Computed values

RPBE on r2SCAN geometries predicts that silicon-site zirconium (Zr_Si) in orthorhombic titanium monosilicide [Pnma] (chemical potentials bounded by the elemental phases or spontaneous vacancy formation, competing compounds not considered) (remark: not checked against measurements) has a solution energy (Ti-rich, Zr from bulk Zr) of 2.07 eV and a solution energy (Si-rich, Zr from bulk Zr) of 3.55 eV.
G0W0@ωB97X-D3(BJ)//ωB97X-D3(BJ) gives gaseous FeS (name: iron monosulfide) (remark: not checked against measurements) a binding energy of occupied level 7 (counted from the highest, with levels of like energy grouped) of 11.9 eV, a binding energy of occupied level 8 (counted from the highest, with levels of like energy grouped) of 12.4 eV, a binding energy of occupied level 9 (counted from the highest, with levels of like energy grouped) of 19.0 eV and a binding energy of occupied level 10 (counted from the highest, with levels of like energy grouped) of 19.4 eV.
r²SCAN predicts that a free-standing 0.92 nm thick (100) film of Mo3Si [Pm-3n] (7 atomic layers, both faces Mo/Si-terminated) has a density of states at the Fermi level of 0.678 states/(eV atom).
r2SCAN molecular dynamics gives one impact of a neutral 25 eV Xe atom on bare monoclinic HfO2(-111) (incident along the normal, on a line that passes 0.80 Å from O 1.2 Å below the top and 1.59 Å from Hf 1.2 Å below the top, slab at 0 K) (remark: one trajectory, not a mean) a kinetic energy of the atoms that stay (at the run's end, after 422 fs) of 6.04 eV, a gain in potential energy (at the run's end, after 422 fs) of 8.10 eV and an energy carried off by the damping that stands for the surrounding solid (at the run's end, after 422 fs) of 7.14 eV.
rev-vdW-DF2 on r2SCAN+rVV10 geometries gives the reaction Zn-O + H2O → Zn-OH + H-O of one molecule with one Zn-O bond in ZnSnO₃ in non-crystalline form (one representative scissile bond (1.99 Å), attacked Zn centre bound to 4 O, leaving-group O bound to 4 Zn at 90°, 109° and 113° to the scissile bond) (remark: not checked against measurements; a learned potential made the glass; other bonds change too; the search is unsure in glasses with a metal; the energy may include a settling of the glass) an energy of the molecule beside the bond before it reacts (relative to the free gas and the empty glass) of -0.05 eV.
r2SCAN + T-matrix and Boltzmann transport predicts that silicon-site lead (Pb_Si) in β-trisilicon tetranitride [P6₃/m] (defect charge q = 0, n_def = 1 × 10^20 cm^-3, orientation-averaged) (remark: this method missed its lab check; this method makes the pure crystal's conductivity far too high; a defect's relative effect may be much too large) has a reduction of the lattice thermal conductivity at 300 K of 74 %.
spin-polarized r2SCAN+rVV10 on geometries relaxed without spin gives a ferroelectric o-phase (Pca21) Hf₀.₅Zr₀.₅O₂ (111) layer between two grounded Ru (0001) contacts (6 cation planes thick, ordered alloy, hcp Ru strained to fit the film, abrupt single-domain model, polarization counted from cubic fluorite, with Mo in place of all the outermost cations and 1 O added for each outermost cation at its top interface) (remark: not checked against measurements) an energy difference between the polarities (polarized up minus down) of -0.82 J/m².
r2SCAN+rVV10 gives one adsorbed In atom on an W(211) substrate (remark: this method missed its lab check on metal adatoms; the program warned about an electronic state; the slab's magnetism may be an artefact) an adsorption energy from the free atom (negative if bound) of -4.062 eV.
r²SCAN predicts that the recoil ejection of AlF2 from the surface of rearranged form of amorphous Al2O3 with OH, then modified (added HF: 5.4 per nm²) (kick along the outward normal to the group AlF2 as a whole, which has 2 Al-O and 1 Al-F bonds to the surface and whose Al lies 1.29 Å below the highest atom, 1.11 nm² cell at 0 K) (remark: not checked against measurements; a learned potential made the glass) has a frozen-atom removal energy (to take neutral AlF2 far away with every atom frozen) of 9.59 eV.
RPBE//rev-vdW-DF2 predicts that the Al(CH₃)₃* → Al(CH₃)₂* + CH₃* step on a mixed Al/Ir-terminated IrAl(110) slab carrying 7.8 co-adsorbed Cl per nm² (simulation cell of 1.02 nm² in the surface plane) (remark: the layer rearranges into a higher form than its reference, and a lower one may exist; it may split as it lands; only an estimate, as no saddle converged; the reactant is unbound in this method, so this means little) has an activation barrier from the adsorbed reactant of 0.24 eV.
PBEsol predicts that wurtzite ZnO with Cd on 8.33% of the cation sites ((0001) film at +1% biaxial strain, one quasi-random Zn44Cd4O48 cell, uniform polarization reversal through the layered hexagonal structure) (remark: the same calculation in r2SCAN+rVV10 missed its lab check; real films switch at far lower fields) has an intrinsic coercive field from the path's steepest slope (forward) of 22.9 MV/cm and an intrinsic coercive field from the path's steepest slope (backward) of 22.9 MV/cm.
r²SCAN predicts that a Ga atom (bonded to 4 O at 1.81 to 1.88 Å) in In-Ga-Zn oxide (amorphous, 2:1:2 metal atomic ratio) (defect-free quenched configuration #5) (remark: such values missed their lab check; a learned potential made the glass) has a quadrupole coupling C_Q of ⁷¹Ga of -14.7 MHz and a field-gradient asymmetry η of 0.78.